DFT results

Within HSE06 on r²SCAN geometries, an O atom (bonded to 1 In, 1 Ga and 1 Zn; 2.96 Å from the defect) at interstitial H (charge -1; as H on metal; nearest metals Zn at 1.6 Å, Zn at 1.7 Å, In at 3.3 Å, Zn at 3.4 Å and Zn at 3.4 Å) in amorphous InGaZnO4 of low density (5.24 g/cm³) (remark: such values missed their lab check; a learned potential made the glass; usually not the lowest form at this charge) is found to have a quadrupole coupling C_Q of ¹⁷O of 4.84 MHz.

Tricarbonyl(trimethylenemethane)ruthenium adsorbed on (101)-oriented α-cristobalite SiO2 with surface Si–H species at an areal density of 4.9 nm⁻² (in-plane cell area 1.63 nm², pressure of the gas 10 Pa) was studied in transition-state theory on rev-vdW-DF2//r²SCAN+rVV10 (remark: not checked against measurements), where its log10 of the equilibrium fractional coverage by the intact molecule, ignoring reactions (250 °C) equals -10.4.